First-principles data

tetragonal BaCu2O2 (I41/amd) / HSE06 / lattice thermal conductivity in its best direction at 300 K by the Boltzmann equation in HSE06 2.79 W/(m K) / rise in the lattice thermal conductivity in HSE06 at 300 K with one isotope of each element 0.88 %
monoclinic HfVO4 (P2/c), temperature: 300 / HSE06 (remark: without scattering by spins) / lattice thermal conductivity in its best direction at 300 K by the Boltzmann equation in HSE06 9.56 W/(m K) / mean lattice thermal conductivity with one isotope of each element at 300 K by the Boltzmann equation in HSE06 8.20 W/(m K) / lattice thermal conductivity along a at 300 K by the Boltzmann equation in HSE06 9.13 W/(m K) / lattice thermal conductivity along b at 300 K by the Boltzmann equation in HSE06 6.04 W/(m K) / lattice thermal conductivity along c at 300 K by the Boltzmann equation in HSE06 9.28 W/(m K)
tetragonal AgGaS2, temperature: 300 / HSE06 / lattice thermal conductivity in its best direction at 300 K by the Boltzmann equation in HSE06 1.55 W/(m K) / mean lattice thermal conductivity with one isotope of each element at 300 K by the Boltzmann equation in HSE06 1.51 W/(m K) / share of the heat-carrying phonons' scattering that is by four-phonon collisions at 300 K by the Boltzmann equation in HSE06 25.6 % / free path beyond which half of the heat is carried at 300 K by the Boltzmann equation in HSE06 48.1 nm / lattice thermal conductivity along a at 300 K by the Boltzmann equation in HSE06 1.55 W/(m K) / lattice thermal conductivity along b at 300 K by the Boltzmann equation in HSE06 1.55 W/(m K); vs lab value: thermal conductivity = 1.5 W/(m K) (in the basal plane, 293 K)
tetragonal ordered AlSb0.5P0.5 (I-42d) / HSE06 / lattice thermal conductivity in its best direction at 300 K by the Boltzmann equation in HSE06 32.76 W/(m K)
stannite Cu2HgGeTe4 (I-42m), temperature: 300 / HSE06 (remark: k-mesh untested) / lattice thermal conductivity in its best direction at 300 K by the Boltzmann equation in HSE06 2.86 W/(m K) / mean lattice thermal conductivity with one isotope of each element at 300 K by the Boltzmann equation in HSE06 2.70 W/(m K) / lattice thermal conductivity along a at 300 K by the Boltzmann equation in HSE06 2.86 W/(m K) / lattice thermal conductivity along b at 300 K by the Boltzmann equation in HSE06 2.86 W/(m K) / lattice thermal conductivity along c at 300 K by the Boltzmann equation in HSE06 2.29 W/(m K)
monoclinic CuBeGaSe3 (Cm) / HSE06 / lattice thermal conductivity in its best direction at 300 K by the Boltzmann equation in HSE06 10.94 W/(m K)
monoclinic PbZrO4 (P2/c), temperature: 300 / HSE06 / lattice thermal conductivity in its best direction at 300 K by the Boltzmann equation in HSE06 11.53 W/(m K) / mean lattice thermal conductivity with one isotope of each element at 300 K by the Boltzmann equation in HSE06 9.82 W/(m K) / share of the heat-carrying phonons' scattering that is by four-phonon collisions at 300 K by the Boltzmann equation in HSE06 3.3 % / free path beyond which half of the heat is carried at 300 K by the Boltzmann equation in HSE06 50.3 nm / lattice thermal conductivity along a at 300 K by the Boltzmann equation in HSE06 10.43 W/(m K) / lattice thermal conductivity along b at 300 K by the Boltzmann equation in HSE06 7.56 W/(m K)
orthorhombic ZnAlAsS (Pmn21), temperature: 300, grain: 20 / HSE06 / lattice thermal conductivity in its best direction at 300 K by the Boltzmann equation in HSE06 17.77 W/(m K) / mean lattice thermal conductivity with one isotope of each element at 300 K by the Boltzmann equation in HSE06 17.81 W/(m K) / share of the heat-carrying phonons' scattering that is by four-phonon collisions at 300 K by the Boltzmann equation in HSE06 10.3 % / free path beyond which half of the heat is carried at 300 K by the Boltzmann equation in HSE06 226.8 nm / lattice thermal conductivity along a at 300 K by the Boltzmann equation in HSE06 17.77 W/(m K) / lattice thermal conductivity along b at 300 K by the Boltzmann equation in HSE06 16.82 W/(m K)
CuGa2AsSe2 (I-4m2) / HSE06 / lattice thermal conductivity in its best direction at 300 K by the Boltzmann equation in HSE06 9.75 W/(m K)
tetragonal Li2EuGeSe4 (I-42m), temperature: 300 / HSE06 (remark: without scattering by spins) / lattice thermal conductivity in its best direction at 300 K by the Boltzmann equation in HSE06 1.85 W/(m K) / mean lattice thermal conductivity with one isotope of each element at 300 K by the Boltzmann equation in HSE06 1.74 W/(m K) / lattice thermal conductivity along a at 300 K by the Boltzmann equation in HSE06 1.85 W/(m K) / lattice thermal conductivity along b at 300 K by the Boltzmann equation in HSE06 1.85 W/(m K) / lattice thermal conductivity along c at 300 K by the Boltzmann equation in HSE06 1.41 W/(m K)
BaIn2P2 (P21/m) / HSE06 / lattice thermal conductivity in its best direction at 300 K by the Boltzmann equation in HSE06 4.21 W/(m K) / rise in the lattice thermal conductivity in HSE06 at 300 K with one isotope of each element 0.4 %
tetragonal KTbTe4 (P4/nbm) / HSE06 / lattice thermal conductivity in its best direction at 300 K by the Boltzmann equation in HSE06 1.65 W/(m K)
rhombohedral ordered In0.5Al0.5Sb (R3m) / HSE06 / lattice thermal conductivity in its best direction at 300 K by the Boltzmann equation in HSE06 20.68 W/(m K)
orthorhombic ordered Sc0.5Ga0.5N (Pmc21) / HSE06 / lattice thermal conductivity in its best direction at 300 K by the Boltzmann equation in HSE06 50.46 W/(m K) / rise in the lattice thermal conductivity in HSE06 at 300 K with one isotope of each element 2.2 %
MgHg4Te5 (I-4), temperature: 300 / HSE06 / lattice thermal conductivity in its best direction at 300 K by the Boltzmann equation in HSE06 1.10 W/(m K) / mean lattice thermal conductivity with one isotope of each element at 300 K by the Boltzmann equation in HSE06 1.08 W/(m K) / share of the heat-carrying phonons' scattering that is by four-phonon collisions at 300 K by the Boltzmann equation in HSE06 28.5 % / free path beyond which half of the heat is carried at 300 K by the Boltzmann equation in HSE06 173.2 nm / lattice thermal conductivity along a at 300 K by the Boltzmann equation in HSE06 1.10 W/(m K) / lattice thermal conductivity along b at 300 K by the Boltzmann equation in HSE06 1.10 W/(m K)
NaCl-type BaPo / HSE06 / lattice thermal conductivity in its best direction at 300 K by the Boltzmann equation in HSE06 4.96 W/(m K)